With r²SCAN, we obtain for BaZrTi2O7 [C2] (remark: doubtful) a harmonic mean of the directional hole effective masses of 2.987 m0.
With r2SCAN+rVV10, we obtain for rhombohedral Ba2PdTe [R-3m] a harmonic mean of the directional hole effective masses of 0.240 m0.
With PBEsol+D3(BJ), we obtain for tetragonal BaSr2AlO4F [I4/mcm] a harmonic mean of the directional hole effective masses of 1.858 m0.
Calculations on SnH8 [I-4m2] (at 1 GPa) with vdW-DF (remark: doubtful) yield a harmonic mean of the directional hole effective masses of 2.422 m0.
Calculations on Ag2MnCl4 [I-4] with r²SCAN yield a harmonic mean of the directional hole effective masses of 1.633 m0 and a maximum spin magnetic moment on a single atom of 4.454 μ_B.
With rev-vdW-DF2, we obtain for monoclinic AlTe [C2/m] (on the lattice of GaTe) a harmonic mean of the directional hole effective masses of 0.547 m0.
With GGA-PBEsol, we obtain for zinc-blende SiSn a harmonic mean of the directional hole effective masses of 0.084 m0.
Calculations on triclinic Ag2Mo2O7 (+2% biaxial strain in the (100) plane, other dimensions held) with r2SCAN+rVV10 (remark: doubtful) yield a harmonic mean of the directional hole effective masses of 2.078 m0.